Computed values

Task: estimate the r2SCAN+D4 result for chalcostibite-type copper antimony diselenide.
Answer: average volume per atom 23.6 Å^3/atom